Computed values

Calculations on SiH2Cl* on Si-terminated C54-TiSi2(111) with 4.4 preadsorbed CH3CH(CH3)O* per nm² (lateral cell area: 1.36 nm²) with rev-vdW-DF2 (remark: the surface itself rearranges; the layer has a lower arrangement that the search missed; the search may have missed a lower arrangement of the layer) yield a sum of net atomic Bader charges over the adsorbate of -0.60 e, a ΔΦ_ads of 0.51 eV and a harmonic ν_max of the adsorbate of 2110 cm-1.

With HSE, we obtain for a single N-for-O substitution in an amorphous oxide with cation composition In:Ga:Zn = 2:1:3 (O site originally coordinated by Ga (1.87 Å) and three Zn (1.97, 2.02 and 2.20 Å)) (remark: a learned potential made the glass; not checked against measurements, and a related check on crystals missed; one site in one model) an O vacancy filling energy relative to ½N2 (q = 0 empty, q = -1 filled, EF at the CBM, negative if exothermic) of 0.30 eV and an O vacancy filling energy relative to ½N2 (q = +2 empty, q = -1 filled, EF at the CBM, negative if exothermic) of 1.18 eV.

With DLPNO-CCSD(T)/CBS//B3LYP-D4 plus ωB97M-V/SMD solvation, we obtain for the aqueous cleavage of the Si-Ge bond of SiH2F-GeH3 (a cluster model of SiGe) by HF (3 further explicit waters, etchant at 1 mol/L, associative path) (remark: this method missed its lab check; the change with temperature is unreliable; ωB97M-V's barriers for Ge and SiGe are far above those from measured etch rates) a log10 k (Eyring, per bond, k in s⁻¹, 80 °C, 1 M etchant) of 0.0.

Calculations on Y_Al-V_Al pair in hexagonal intermetallic Al3Y in P63/mmc, No. 194 with RPBE (remark: the same calculation in r2SCAN missed its lab check on diffusion in compounds) yield an in-plane migration energy Em (⊥ c) of 2.26 eV, an activation energy for diffusion in the basal plane (formation + migration), stoichiometric crystal at 300 °C of 5.33 eV, an activation energy for migration along [001] of 1.35 eV and a defect formation energy plus migration barrier along the c axis, stoichiometric crystal at 300 °C of 4.42 eV.

Calculations on the gas-phase reaction Sn(acac)2 + H2O → Sn(OH)(acac) + Hacac (acac: acetylacetonato) with r²SCAN-D4//PBE0-D3(BJ) (remark: not checked against measurements; the barrier from the reactants' complex may be much higher) yield a one-step activation enthalpy at 298 K relative to the separated reactants of 58.3 kJ/mol.

With HISS, we obtain for the C_Si–v_Si complex in zinc-blende Si0.5Ge0.5 (ordered alloy, total magnetic moment 0 μB for q = 0 and 1 μB for q = -1) (remark: the same atoms are lower as another defect; the spin is unsure; from an extrapolated curve; such barriers missed their lab check, and real ones can be far lower) a classical electron trapping barrier from configuration-coordinate potential energy curves, defect charge 0 before capture of 0.98 eV.

With rev-vdW-DF2, we obtain for the reaction Ru(tmm)(CO)3* → Ru(CH2C(CH)CH2)(CO)3* + H* on Ru(0001) precovered with 5.0 O per nm² (1.59 nm² cell, tmm: trimethylenemethane) (remark: this method missed its lab check on clean surfaces' barriers) an activation energy from the adsorbed reactant of 0.32 eV, a transition-state level on the energy profile, with the gas-phase reactant as zero of -2.26 eV and a change in transition-state energy from the clean surface, with both energies relative to the gas of 0.78 eV.

With rev-vdW-DF2 with spin-orbit coupling, we obtain for a stack of α-In2Se3-type In2S3 (fourfold side down), α-In2Se3-type In2S3 (fourfold side down) and α-In2Se3-type In2S3 (fourfold side up) (bottom to top) in AbBcA BcCaB CbAaC stacking (sites lettered from the bottom, anions in capitals) (remark: not checked against measurements; rough, as the gap is nearly or fully closed) a VBM relative to the vacuum level above (at 0.41 of the way from Γ to K) of -5.587 eV, a layer-resolved VBM weight (layer 1, numbered bottom to top) of 0.00 %, a layer-resolved VBM weight (layer 2, numbered bottom to top) of 54 %, a layer-resolved VBM weight (layer 3, numbered bottom to top) of 46 %, a Γ-valley conduction band edge Ec relative to the vacuum level on the upper side of -5.624 eV and a layer-projected weight of the conduction band minimum (CBM) on layer 1 from the bottom of 89 %.